r²SCAN run on Cu5Zn2Al2 (C2/m, monoclinic) finished: NN Cu–Al separation = 2.53 angstrom, nearest-neighbour spacing d(Cu–Cu) = 2.53 angstrom, NN Cu–Zn separation = 2.54 angstrom
r2SCAN+rVV10 run on Rb2TcCl5F (I4mm) finished: hull distance = 26 meV per atom, cohesive energy = 3.67 eV/atom, calculated density = 3.33 g cm⁻³
r2SCAN+rVV10 run on CsK2AgI4 (Cmcm, orthorhombic) finished: 5p-projected electron count per I site in the occupied bands = 5.7, I 5p-band center vs. VBM (occupied states) = -1.06 eV
r2SCAN+rVV10 run on C2H4AgN5O5 (Cc, monoclinic) finished: hull distance = 408 meV per atom, cohesive energy = 4.26 eV/atom, calculated density = 2.88 g cm⁻³
r²SCAN run on Y2ScGaC (P4/mmm, tetragonal) finished: bulk modulus B = 91 GPa
r²SCAN run on K3MnRh3S8 (R-3m, rhombohedral) finished: m_e* = 0.95 m0
r²SCAN run on Y3ScAl4 (P4/mmm, tetragonal) finished: average Bader charge of Y = 1.33 e, average Bader charge of Sc = 1.30 e, average Bader charge of Al = -1.32 e
GW (G0W0@HSE06) run on MgIrO4 (P21/c, monoclinic) finished: calculated bandgap energy = 1.00 eV